compound & space group & method & result \\
\hline
K$_{3}$TlBi$_{2}$Se$_{6}$ (potassium thallium bismuth selenide) & C2/m, monoclinic & r2SCAN+rVV10 & occupied Bi 6s band centre relative to the VBM -9.65 eV; Bi 6p electron count per atom (filled states) 2.2; Se 4p electron count per atom (filled states) 4.8; occupied Se 4p band centre relative to the VBM -1.50 eV \\
Pb$_{5}$MnS$_{6}$ (lead manganese sulfide) & C2/m, monoclinic & r2SCAN+rVV10 & occupied S 3p band centre relative to the VBM -2.60 eV \\
Fe2SnBr8 & C2/m & r2SCAN+U+rVV10 & occupied Br 4p band centre relative to the VBM -2.20 eV \\
Hg4AsI5 & Cmce & r2SCAN+rVV10 & occupied I 5p band centre relative to the VBM -1.41 eV \\
SnSeCl & P$\bar{1}$, triclinic & r2SCAN+rVV10 & occupied Cl 3p band centre relative to the VBM -3.09 eV \\
AgInS2 & R-3m & r²SCAN & occupied S 3p band centre relative to the VBM -2.33 eV \\
Rb₂TlAgCl₄ & Cmcm, no. 63 & r2SCAN+rVV10 & occupied Ag 4d band centre relative to the VBM -1.65 eV; Cl 3p electron count per atom (filled states) 5.7; occupied Cl 3p band centre relative to the VBM -1.44 eV \\
Tl6VBr8 & Fm-3m & r2SCAN+U+rVV10 & occupied Br 4p band centre relative to the VBM -2.80 eV \\
C$_{7}$H$_{7}$BrSe & Pna2$_{1}$, orthorhombic & r2SCAN+rVV10 & occupied Br 4p band centre relative to the VBM -3.05 eV \\
RbFeNbS$_{3}$ (rubidium iron niobium sulfide) & P2$_{1}$/m, monoclinic & r²SCAN & occupied S 3p band centre relative to the VBM -3.85 eV \\
Ba$_{3}$Ge$_{2}$As$_{4}$ & C2/c, monoclinic & r2SCAN+rVV10 & occupied As 4s band centre relative to the VBM -9.67 eV; As 4p electron count per atom (filled states) 4.3; occupied As 4p band centre relative to the VBM -1.51 eV \\
mückeite (BiCuNiS$_{3}$) & - & r²SCAN & occupied Ni 3d band centre relative to the VBM -1.91 eV; S 3p electron count per atom (filled states) 4.7; occupied S 3p band centre relative to the VBM -3.86 eV \\